Computed values

Co4SnS8 [F-43m]
functional: DFT (r2SCAN)
piezoelectric stress coefficient e33 maximized over crystal orientation: 0.06 C m⁻²
maximum d33 over all directions: 0.5 pC/N
maximum piezoelectric strain constant in shear: 0.9 pC/N
magnitude of the piezoelectric charge constant under hydrostatic pressure: 0.0 pC/N
maximum longitudinal piezoelectric voltage coefficient g33*: 4.4 mV m/N
max. thickness-mode k²: 0.0 %

BaMnSnF6 [P3]
functional: r2SCAN+U and HSE06
piezoelectric stress coefficient e33 maximized over crystal orientation: 1.06 C m⁻²
maximum d33 over all directions: 24.0 pC/N
maximum piezoelectric strain constant in shear: 47.2 pC/N
magnitude of the piezoelectric charge constant under hydrostatic pressure: 9.8 pC/N
maximum longitudinal piezoelectric voltage coefficient g33*: 119 mV m/N
max. thickness-mode k²: 7.2 %

Er2Cu2O5 [Pna21]
functional: r2SCAN and HSE06
piezoelectric stress coefficient e33 maximized over crystal orientation: 0.09 C m⁻²
maximum d33 over all directions: 0.2 pC/N
maximum piezoelectric strain constant in shear: 0.5 pC/N
magnitude of the piezoelectric charge constant under hydrostatic pressure: 0.8 pC/N
maximum longitudinal piezoelectric voltage coefficient g33*: 2.3 mV m/N
max. thickness-mode k²: 0.0 %

Ag3NSeO3 [R3c]
functional: DFT (r2SCAN)
piezoelectric stress coefficient e33 maximized over crystal orientation: 0.80 C m⁻²
maximum d33 over all directions: 18.6 pC/N
maximum piezoelectric strain constant in shear: 21.0 pC/N
magnitude of the piezoelectric charge constant under hydrostatic pressure: 9.1 pC/N
maximum longitudinal piezoelectric voltage coefficient g33*: 173 mV m/N
max. thickness-mode k²: 9.5 %

Cd3Te2S [P3m1]
functional: r2SCAN+rVV10 and r2SCAN
piezoelectric stress coefficient e33 maximized over crystal orientation: 0.24 C m⁻²
maximum d33 over all directions: 4.6 pC/N
maximum piezoelectric strain constant in shear: 6.7 pC/N
magnitude of the piezoelectric charge constant under hydrostatic pressure: 1.3 pC/N
maximum longitudinal piezoelectric voltage coefficient g33*: 49.5 mV m/N
max. thickness-mode k²: 0.8 %

Hf2Pt2AlBi [I-42d]
functional: DFT (r2SCAN)
piezoelectric stress coefficient e33 maximized over crystal orientation: 0.04 C m⁻²
maximum d33 over all directions: 0.3 pC/N
maximum piezoelectric strain constant in shear: 1.0 pC/N
magnitude of the piezoelectric charge constant under hydrostatic pressure: 0.0 pC/N
maximum longitudinal piezoelectric voltage coefficient g33*: 1.6 mV m/N
max. thickness-mode k²: 0.0 %

zinc-blende AlP [F-43m]
functional: DFT (r2SCAN)
piezoelectric stress coefficient e33 maximized over crystal orientation: 0.00 C m⁻²
maximum d33 over all directions: 0.0 pC/N
maximum piezoelectric strain constant in shear: 0.0 pC/N
magnitude of the piezoelectric charge constant under hydrostatic pressure: 0.0 pC/N
maximum longitudinal piezoelectric voltage coefficient g33*: 0.2 mV m/N
max. thickness-mode k²: 0.0 %

Ce(CO3)F [P-62c]
functional: r2SCAN+U and HSE06
piezoelectric stress coefficient e33 maximized over crystal orientation: 0.63 C m⁻²
maximum d33 over all directions: 7.2 pC/N
maximum piezoelectric strain constant in shear: 14.5 pC/N
magnitude of the piezoelectric charge constant under hydrostatic pressure: 0.0 pC/N
maximum longitudinal piezoelectric voltage coefficient g33*: 62.9 mV m/N
max. thickness-mode k²: 2.1 %

MgAl4S7 [Pmn21]
functional: DFT (r2SCAN)
piezoelectric stress coefficient e33 maximized over crystal orientation: 0.38 C m⁻²
maximum d33 over all directions: 8.5 pC/N
maximum piezoelectric strain constant in shear: 19.4 pC/N
magnitude of the piezoelectric charge constant under hydrostatic pressure: 5.4 pC/N
maximum longitudinal piezoelectric voltage coefficient g33*: 108 mV m/N
max. thickness-mode k²: 3.2 %

BiRhSe [P213]
functional: DFT (r2SCAN)
piezoelectric stress coefficient e33 maximized over crystal orientation: 0.23 C m⁻²
maximum d33 over all directions: 2.1 pC/N
maximum piezoelectric strain constant in shear: 3.7 pC/N
magnitude of the piezoelectric charge constant under hydrostatic pressure: 0.0 pC/N
maximum longitudinal piezoelectric voltage coefficient g33*: 6.9 mV m/N
max. thickness-mode k²: 0.1 %

MoTeSe [R3m]
functional: r2SCAN+rVV10 and r2SCAN
piezoelectric stress coefficient e33 maximized over crystal orientation: 0.62 C m⁻²
maximum d33 over all directions: 10.8 pC/N
maximum piezoelectric strain constant in shear: 11.7 pC/N
magnitude of the piezoelectric charge constant under hydrostatic pressure: 9.6 pC/N
maximum longitudinal piezoelectric voltage coefficient g33*: 142 mV m/N
max. thickness-mode k²: 6.1 %

CaCu2SnS4 [I-42m]
functional: DFT (r2SCAN)
piezoelectric stress coefficient e33 maximized over crystal orientation: 0.43 C m⁻²
maximum d33 over all directions: 11.1 pC/N
maximum piezoelectric strain constant in shear: 20.8 pC/N
magnitude of the piezoelectric charge constant under hydrostatic pressure: 0.0 pC/N
maximum longitudinal piezoelectric voltage coefficient g33*: 118 mV m/N
max. thickness-mode k²: 2.3 %